crystal	case	method	remark	migration activation energy E_m of the F interstitial along [-101] [eV]	migration activation energy E_m of the F interstitial along [1-21] [eV]
F diffusion along the coincidence interface of Rh(111) with N-terminated WC-type TaN(0001)	matched at 16:13 surface cells, rotated by 13.9°, TaN strained by 1.5% and 1.5%	PBEsol	the same calculation in r2SCAN missed its lab check; an idealized interface; some host atoms leave their sites in the lowest form; the defect probably lies lower away from the interface	0.94	0.94